Calculated properties

Formula  System  Method  Remark  C_Q(⁶⁷Zn) [MHz]  Electric-field-gradient (EFG) asymmetry η
amorphous oxide of In and Zn in the atomic ratio 5:1  Zn atom (neighbours O at 1.92, 1.96 and 1.99 Å; H at 1.77 Å; nearest metal Zn at 2.80 Å; 1.77 Å from the defect) at an O vacancy holding one H (charge +1; as H on metal; the missing O was bonded to 1 In and 2 Zn; nearest metals Zn at 1.8 Å, Zn at 1.9 Å, In at 2.0 Å, In at 3.2 Å and In at 3.7 Å)  DFT-r2SCAN  such values missed their lab check; a learned potential made the glass  -20.0  0.75